Within ωB97X-D3(BJ), the transition state of the gas-phase ligand exchange InF3 + Si(CH3)3(N(CH3)2) → In(N(CH3)2)F2 + SiF(CH3)3 (singlet path) is found to have a bond-breaking In···F distance of 2.12 Å, a Mayer bond order of the scissile indium–fluorine bond of 0.33, a bond-breaking Si···N distance of 2.12 Å, a Mayer bond order of the scissile silicon–nitrogen bond of 0.57, an In-N distance (forming bond) of 2.09 Å and an In–N Mayer bond order (forming bond) of 0.64.